First-principles data

(110) tetragonal HgZnTe2 surface [I-42d], 11.1 Å film by HSE12s → IP 5.54 eV
wurtzite-derived Mg2SbN3 [Cmc21], (100) surface, 15.4 Å film by PBEsol+D3(BJ) → IP 4.92 eV
(101) tetragonal Rb2TeBr6 surface [I4/m], 6.2 Å film by HSEsol → IP 6.68 eV
(110) orthorhombic Ag2GeSbS4 surface [Pmn2_1], 10.3 Å film by DFT (PBEsol) → IP 4.83 eV